First-principles data

[TM] Y₈GaSe₄S₃ (R3̄m): near-Fermi-level density of states (DOS, window half-width ≈ 0.4 eV) = 0.360 states/eV per atom
[HISS] Zr₃Zn₄Se (I4/mcm), Se-site P (P_{Se}), 1 in 4: near-Fermi-level density of states (DOS, window half-width ≈ 0.4 eV) = 0.383 states/eV per atom
[TM] Ta5W (Cmmm), neutral Ta vacancy (next to 12 Ta and 2 W), 24-atom cell: near-Fermi-level density of states (DOS, window half-width ≈ 0.4 eV) = 1.091 states/eV per atom
[HSE] CaZn₂Ga₃ (P6/mmm), Zn-site Au (Au_{Zn}), 1 in 12: near-Fermi-level density of states (DOS, window half-width ≈ 0.4 eV) = 0.292 states/eV per atom
[MS1] Mg4Pd2Sn5 (P2/m), neutral Sn vacancy (site 2 of 3), 33-atom cell: near-Fermi-level density of states (DOS, window half-width ≈ 0.4 eV) = 0.357 states/eV per atom
[HSE] Ru₂Al₃ (I4/mmm), Al-site As (As_{Al}) (next to 6 Al and 8 Ru), 16.7% As (remark: doubtful: the average over energy may be far from the value at the Fermi level itself, and can even change the other way): near-Fermi-level density of states (DOS, window half-width ≈ 0.4 eV) = 0.106 states/eV per atom
[r²SCAN] Chevrel phase PuMo6Se8 (R-3): near-Fermi-level density of states (DOS, window half-width ≈ 0.4 eV) = 0.437 states/eV per atom, spin polarization ratio near the Fermi energy = 31.17 %, maximum spin magnetic moment on a single atom = 5.079 μ_B
[r²SCAN] MnAgIn₂Te₄ (I4̄2m), In-site Hg (Hg_{In}), 1 in 8: near-Fermi-level density of states (DOS, window half-width ≈ 0.4 eV) = 0.272 states/eV per atom, spin polarization ratio near the Fermi energy = -59.45 %, cell spin magnetic moment = 17.62 μ_B, maximum spin magnetic moment on a single atom = 4.161 μ_B
[HSE] Ba₂Au₄AgZn₃ (C222): near-Fermi-level density of states (DOS, window half-width ≈ 0.4 eV) = 0.351 states/eV per atom
[HSE] CrPd₃ (Fmmm), neutral Pd-site vacancy (V_{Pd}) (site 1 of 3), 32-atom cell: near-Fermi-level density of states (DOS, window half-width ≈ 0.4 eV) = 0.525 states/eV per atom, spin polarization ratio near the Fermi energy = -19.09 %, cell spin magnetic moment = 1.994 μ_B, maximum spin magnetic moment on a single atom = 3.722 μ_B
[r2SCAN+rVV10] La3Pt2NiIn3 (P31m), neutral Pt vacancy, 27-atom cell: near-Fermi-level density of states (DOS, window half-width ≈ 0.4 eV) = 0.675 states/eV per atom
[r2SCAN+SOC] Ta₃Mo₅ (I4mm): near-Fermi-level density of states (DOS, window half-width ≈ 0.4 eV) = 0.508 states/eV per atom
[HSEsol] CaPd₆In₆ (C2/m), neutral Pd-on-In antisite defect (Pd_{In}) (14-fold site), 26-atom cell: near-Fermi-level density of states (DOS, window half-width ≈ 0.4 eV) = 0.377 states/eV per atom
[r²SCAN] AgIn₅ (P4/mmm), In-site Mg (Mg_{In}) (site 3 of 3), 1 in 20: near-Fermi-level density of states (DOS, window half-width ≈ 0.4 eV) = 0.410 states/eV per atom
[GGA-PBEsol] RhAuCu₄ (F4̄3m), neutral Au-on-Cu antisite defect (Au_{Cu}), 24-atom cell: near-Fermi-level density of states (DOS, window half-width ≈ 0.4 eV) = 0.467 states/eV per atom
[SOGGA] Ru₄Al (I4/m): near-Fermi-level density of states (DOS, window half-width ≈ 0.4 eV) = 1.141 states/eV per atom